Calculated properties

Crystal & System & Method & Remark & Result \\
\hline
amorphous mixed oxide of indium, gallium and zinc in the atomic proportions 1:3:6 & Zn atom (with a share of the trapped electrons; neighbours O at 1.97, 2.03 and 2.12 Å; nearest metal Zn at 2.53 Å; 1.76 Å from the defect) at an O vacancy holding one H (charge -1; as H on metal; the missing O was bonded to 1 In, 1 Ga and 2 Zn; nearest metals Zn at 1.6 Å, Zn at 1.8 Å, Ga at 2.2 Å, In at 2.3 Å and Zn at 2.6 Å) & r2SCAN & such values missed their lab check; a learned potential made the glass; it may ionize in a larger cell; metals trap two of the electrons, and in HSE06 such forms are almost never as stable as charge +1; the sign means little, as η is near 1 & ⁶⁷Zn NQCC (C_Q) 20.1 MHz; EFG asymmetry parameter η 0.96 \\
amorphous oxide of Ga and Zn in the atomic ratio 1:2 & Zn atom (bonded to 4 O; 3.08 Å from the defect) at interstitial H (charge -1; as H on metal; nearest metals Zn at 1.7 Å, Ga at 1.7 Å, Ga at 2.7 Å, Zn at 2.8 Å and Zn at 3.1 Å) & r2SCAN & such values missed their lab check; a learned potential made the glass; usually not the lowest form at this charge & ⁶⁷Zn NQCC (C_Q) 25.4 MHz; EFG asymmetry parameter η 0.61 \\
amorphous oxide of In and Zn in the atomic ratio 1:2 & Zn atom (bonded to 5 O and 1 H; to 6 O without the defect; 1.72 Å from the defect) at interstitial H (charge -1; as H on metal; nearest metals Zn at 1.7 Å, Zn at 1.7 Å, Zn at 2.6 Å, Zn at 2.7 Å and Zn at 2.9 Å) & LAK on r²SCAN geometries & such values missed their lab check; a learned potential made the glass; usually not the lowest form at this charge; includes a lasting rearrangement of the glass & ⁶⁷Zn NQCC (C_Q) -23.3 MHz \\
amorphous oxide of Ga and Zn in the atomic ratio 1:5 & Zn atom (bonded to 3 O at 1.92 to 1.93 Å), undefected host, quenched structure no. 5 & LAK on r²SCAN geometries & such values missed their lab check; a learned potential made the glass & ⁶⁷Zn NQCC (C_Q) 46.6 MHz \\
amorphous mixed oxide of indium, gallium and zinc in the atomic proportions 2:1:3 & Zn atom (bonded to 4 O and 1 H; to 4 O without the defect; 2.08 Å from the defect) at interstitial H (charge -1; as H on metal; nearest metals Zn at 1.9 Å, In at 1.9 Å, Zn at 2.1 Å, Zn at 2.2 Å and In at 3.4 Å) & HSE06 on r²SCAN geometries & such values missed their lab check; a learned potential made the glass; usually not the lowest form at this charge; includes a lasting rearrangement of the glass & ⁶⁷Zn NQCC (C_Q) -27.3 MHz \\
amorphous In-Zn oxide (In:Zn = 1:5) & Zn atom (bonded to 4 O; 3.71 Å from the defect) at interstitial H (charge +1; as a hydroxyl; nearest metals Zn at 2.2 Å, Zn at 2.4 Å, Zn at 2.5 Å, Zn at 2.6 Å and Zn at 3.0 Å) & LAK on r²SCAN geometries & such values missed their lab check; a learned potential made the glass; includes a lasting rearrangement of the glass & ⁶⁷Zn NQCC (C_Q) 8.3 MHz \\
amorphous In-Zn oxide (In:Zn = 1:3) & Zn atom (bonded to 5 O; to 4 O without the defect; 2.52 Å from the defect) at interstitial H (charge -1; as a hydroxyl; nearest metals Zn at 2.5 Å, Zn at 2.6 Å, Zn at 2.7 Å, Zn at 2.7 Å and Zn at 2.8 Å) & r2SCAN & such values missed their lab check; a learned potential made the glass; it may ionize in a larger cell; metals trap two of the electrons, and in HSE06 such forms are almost never as stable as charge +1; includes a lasting rearrangement of the glass & ⁶⁷Zn NQCC (C_Q) 25.4 MHz; EFG asymmetry parameter η 0.82 \\